DFT results

amorphous InGaZnO4 of low density (5.24 g/cm³), O atom (neighbours Ga at 1.75 Å (which has 3 O), Ga at 1.90 Å (4 O), Zn at 1.96 Å (4 O); 2.95 Å from the defect) at an O vacancy (charge +2; the missing O was bonded to 2 In and 1 Ga; nearest metals In at 2.4 Å, Ga at 2.5 Å, In at 2.6 Å, Ga at 3.2 Å and In at 3.4 Å) by HSE06 on r2SCAN geometries (remark: such values missed their lab check; a learned potential made the glass) → ¹⁷O quadrupolar coupling constant C_Q -5.38 MHz, asymmetry parameter of the nuclear quadrupole interaction 0.77
amorphous indium zinc oxide with an atomic In:Zn ratio of 5:1, O atom (bonded to 4 In; 2.82 Å from the defect) at interstitial H (charge +1; as a hydroxyl; nearest metals In at 2.5 Å, In at 2.6 Å, In at 2.7 Å, In at 2.9 Å and In at 3.0 Å) by LAK on r2SCAN geometries (remark: such values missed their lab check; a learned potential made the glass) → ¹⁷O quadrupolar coupling constant C_Q 3.30 MHz
amorphous indium gallium oxide with an atomic In:Ga ratio of 1:2, O atom (bonded to 2 In and 2 Ga; 2.79 Å from the defect) at interstitial H (charge -1; as H on metal; nearest metals In at 1.8 Å, In at 2.0 Å, Ga at 2.8 Å, In at 3.0 Å and In at 3.6 Å) by HSE06 on r2SCAN geometries (remark: such values missed their lab check; a learned potential made the glass; usually not the lowest form at this charge; includes a lasting rearrangement of the glass) → ¹⁷O quadrupolar coupling constant C_Q 3.14 MHz
amorphous In-Ga-Zn oxide (In:Ga:Zn = 3:1:1), O atom (bonded to 1 In, 1 Ga and 2 Zn; 2.60 Å from the defect) at an O vacancy holding two H (charge +2; as one H on metal and a hydroxyl; the missing O was bonded to 2 In and 2 Zn; nearest metals In at 2.0 Å, Zn at 2.2 Å, In at 2.4 Å, Zn at 2.7 Å and Zn at 3.1 Å) by LAK on r2SCAN geometries (remark: such values missed their lab check; a learned potential made the glass) → ¹⁷O quadrupolar coupling constant C_Q 2.61 MHz
amorphous multicomponent oxide with In, Ga and Zn cations in a mole ratio of 3:1:2, O atom (bonded to 2 In and 1 Zn; 2.80 Å from the defect) at interstitial H (charge -1; as a hydroxyl; nearest metals In at 2.4 Å, In at 2.5 Å, Ga at 2.6 Å, Zn at 2.7 Å and Zn at 2.8 Å) by HSE06 on r2SCAN geometries (remark: such values missed their lab check; a learned potential made the glass; metals trap two of the electrons, and in HSE06 such forms are almost never as stable as charge +1) → ¹⁷O quadrupolar coupling constant C_Q 5.76 MHz
amorphous multicomponent oxide with In, Ga and Zn cations in a mole ratio of 2:1:1, O atom (bonded to 2 In and 2 Ga; 3.34 Å from the defect) at interstitial H (charge +1; as a hydroxyl; nearest metals In at 2.7 Å, In at 2.7 Å, In at 2.8 Å, In at 3.2 Å and Ga at 3.4 Å) by LAK on r2SCAN geometries (remark: such values missed their lab check; a learned potential made the glass) → ¹⁷O quadrupolar coupling constant C_Q -2.47 MHz
amorphous In-Ga-Zn oxide (In:Ga:Zn = 10:1:1), O atom (bonded to 3 In and 1 Ga; 3.49 Å from the defect) at interstitial H (charge +1; as a hydroxyl; nearest metals Zn at 2.2 Å, In at 2.6 Å, In at 2.7 Å, In at 2.8 Å and In at 2.9 Å) by DFT (r2SCAN) (remark: such values missed their lab check; a learned potential made the glass) → ¹⁷O quadrupolar coupling constant C_Q -1.90 MHz, asymmetry parameter of the nuclear quadrupole interaction 0.69
amorphous indium gallium oxide with an atomic In:Ga ratio of 2:1, O atom (bonded to 4 In at 2.08 to 2.55 Å), defect-free, melt-quenched sample 1 by LAK on r2SCAN geometries (remark: such values missed their lab check; a learned potential made the glass) → ¹⁷O quadrupolar coupling constant C_Q -1.30 MHz
amorphous Ga2O3, O atom (bonded to 3 Ga at 1.84 to 2.03 Å) (the higher in coupling of 2 such), defect-free, quenched sample 1 by DFT (r2SCAN) (remark: such values missed their lab check; a learned potential made the glass) → ¹⁷O quadrupolar coupling constant C_Q 6.55 MHz, asymmetry parameter of the nuclear quadrupole interaction 0.30
amorphous multicomponent oxide with In, Ga and Zn cations in a mole ratio of 1:1:2, O atom (bonded to 1 In and 3 Zn at 1.93 to 2.13 Å), defect-free, melt-quenched sample 1 by DFT (r2SCAN) (remark: such values missed their lab check; a learned potential made the glass) → ¹⁷O quadrupolar coupling constant C_Q -2.36 MHz, asymmetry parameter of the nuclear quadrupole interaction 0.65
amorphous multicomponent oxide with In, Ga and Zn cations in a mole ratio of 4:2:3, O atom (bonded to 1 In, 1 Ga and 1 Zn at 1.85 to 2.19 Å), defect-free, melt-quenched sample 3 by LAK on r2SCAN geometries (remark: such values missed their lab check; a learned potential made the glass) → ¹⁷O quadrupolar coupling constant C_Q 5.23 MHz
amorphous indium gallium oxide with an atomic In:Ga ratio of 1:1, O atom (bonded to 1 In and 2 Ga at 1.82 to 2.09 Å), defect-free, melt-quenched sample 4 by DFT (r2SCAN) (remark: such values missed their lab check; a learned potential made the glass) → ¹⁷O quadrupolar coupling constant C_Q 5.29 MHz, asymmetry parameter of the nuclear quadrupole interaction 0.30